crystal, system, functional, remark, ground-state QTAIM charge of O [e], "Bader charge on O in the core-hole state, including the charge of the hole [e]"
"dried amorphous SiO2, with strained, exposed Si and 1.4 free OH per nm²", "surface O atom (bonded to Si, and to Si of the adsorbate; 0.9 Å below the adsorbate-free surface's top heavy atom) beside reacted SiH3(NiPr2) (split into C6H16NSi (on O) and H (on Si)), coverage 0.69 per nm²", r2SCAN on r2SCAN+rVV10 geometries, "one small patch, and a learned potential made the glass; the surface is metastable, as it has a lower form; other products may be lower", -1.63, -0.92